{"compound": "Ba6Sb3O", "space_group": "Cmc21", "method": "r2SCAN+rVV10", "average Bader volume of Ba [Å^3]": 35.4, "average Bader volume of Sb [Å^3]": 67.6, "average Bader volume of O [Å^3]": 21.9}
{"compound": "TcNa3KO5", "space_group": "C2/m", "method": "r2SCAN meta-GGA", "average K Bader charge [e]": 0.85, "average Na Bader charge [e]": 0.87, "average Tc Bader charge [e]": 2.42, "average O Bader charge [e]": -1.18}
{"compound": "La2Au4InSi3", "space_group": "P-4m2", "method": "r2SCAN meta-GGA", "number of electrons in occupied 5s states per In atom": 1.2, "EF-referenced center of mass of the occupied In 5s partial DOS [eV]": -6.05, "number of electrons in occupied 5p states per In atom": 2.2, "EF-referenced center of mass of the occupied In 5p partial DOS [eV]": -3.68, "number of electrons in occupied 3p states per Si atom": 3.0, "EF-referenced center of mass of the occupied Si 3p partial DOS [eV]": -3.52}
{"compound": "Pd2K3O4", "space_group": "Cmcm", "method": "r2SCAN meta-GGA", "magnetic Curie temperature [K]": 37, "magnetic transition temperature (MFA) [K]": 190, "ΘCW [K]": 174, "magnon bandwidth W [meV]": 395}